DFT results

crystal, method, remark, result
monolayer hafnium disulfide contacted by CuZn(110), r²SCAN+rVV10 with HSE06 band edges, "this method failed a lab check: a barrier's change between two contacts, against spectra", electron barrier 0.307 eV; hole barrier 1.746 eV
Pnma Co2Si(001) on Pnma MoO3(100), r²SCAN+rVV10 with HSE06 band edges, this method failed a lab check: a barrier's change between two metals on one substrate, electron barrier 0.23 eV; hole barrier 2.97 eV
Y₂BiO₂(101) contact to yttrium oxide (110), r²SCAN+rVV10 with HSE06 band edges, this method failed a lab check: a barrier's change between two metals on one substrate, electron barrier 1.94 eV; hole barrier 3.73 eV
Fm-3m PbS(100) on Fm-3m NiO(100), r²SCAN+rVV10, -, work of separation 0.97 J/m²; shortest distance across 2.62 Å; interface dipole -0.75 eV